Computed values

Calculations on an S atom (bonded to H and C, and to Ir of the surface; donating an H bond to O) of intact adsorbed BuSH on Ir(111), with a quarter layer of O in fcc hollows (2×2) (coverage 0.98 per nm²) with PBEsol ΔSCF on r2SCAN+rVV10 geometries (remark: not checked against measurements) yield a core-level S 2p3/2 binding-energy shift (relative to S bonded to H and C in gaseous BuSH, after adding the adsorbate-free surface's work function) of 0.01 eV.